Simulation summary

With PBE, we obtain for Br$_{3}$Cl$_{3}$K$_{2}$Re in R3m a formation energy from the elements of -1.2 eV/atom.